Calculated properties

Q: What does PET-OMat-S (machine-learned potential) give for Fe8Co2InSn intermetallic (space group I4/mmm)?
A: The incompressibility is 96 GPa.

Q: What does SevenNet-0 (machine-learned potential) give for strontium yttrium scandium telluride (SrYScTe4) (space group P2/m)?
A: The incompressibility is 30 GPa.

Q: What does SevenNet-l3i5 (machine-learned potential) give for Sr3In2SnGe (space group Imm2)?
A: The incompressibility is 34 GPa.

Task: estimate the DFT-PBEsol result for PtRh2Cd intermetallic (space group Cmmm).
Answer: incompressibility 225 GPa

Task: estimate the DFT-PBEsol result for Zr4Ta4ZnAu3 intermetallic (space group I4mm).
Answer: incompressibility 157 GPa

Task: estimate the DFT-r2SCAN result for Ca3W2N6 (space group I4/mmm).
Answer: incompressibility 152 GPa

Q: What does DFT-PBEsol give for Zr8AsP3 (space group I4mm)?
A: The incompressibility is 143 GPa.

Q: What does PET-OMat-S (machine-learned potential) give for In2AuSn2 intermetallic (space group P3m1)?
A: The incompressibility is 43 GPa.

Q: What does DFT (LDA) give for rubidium gold silicide (RbAu3Si) (space group R3m)?
A: The incompressibility is 77 GPa.

Task: estimate the DFT (LDA) result for antiperovskite La3InO (space group Pm-3m).
Answer: incompressibility 79 GPa

Q: What does DFT-PBEsol give for AgCl6KSb (space group C2)?
A: The incompressibility is 14 GPa.

Q: What does DFT-PBEsol give for As2Cd2CuO8 (space group P-1)?
A: The incompressibility is 62 GPa.

Q: What does PET-OMat-S (machine-learned potential) give for Hg6S4SeTe (space group P3m1)?
A: The incompressibility is 43 GPa.

Task: estimate the DFT-PBEsol result for ZrTi2InB (space group P4/mmm).
Answer: incompressibility 130 GPa

Task: estimate the DFT-PBEsol result for Zr2TaRu6Al3 (space group Cmmm).
Answer: incompressibility 220 GPa

Task: estimate the DFT-PBEsol result for L21 AlFe2Ta.
Answer: incompressibility 240 GPa

Q: What does DFT-PBEsol give for BiGa2Rh4SbTa4 (space group I-4)?
A: The incompressibility is 181 GPa.

Task: estimate the PET-MAD-S 1.6 (machine-learned potential) result for GeSrTe2 (space group R-3m).
Answer: incompressibility 43 GPa

Task: estimate the DFT-PBEsol result for NOV (space group P2_1/c).
Answer: incompressibility 256 GPa

Task: estimate the DFT-HSE06 result for La2Y4SnSiC2 (space group I4/mmm).
Answer: incompressibility 80 GPa

Task: estimate the PET-OMat-S (machine-learned potential) result for YMn2Pb2 intermetallic (space group I4/mmm) (remark: not the ground state).
Answer: incompressibility 47 GPa

Q: What does DFT-PBEsol give for K2Tl3InBr6 (space group C2)?
A: The incompressibility is 19 GPa.

Q: What does PET-OMat-S (machine-learned potential) give for gold aluminum gallium selenide (Au3AlGa2Se6) (space group C2/m)?
A: The incompressibility is 53 GPa.

Task: estimate the PET-OMat-S (machine-learned potential) result for ZnAu2Al intermetallic (space group P6_3/mmc).
Answer: incompressibility 108 GPa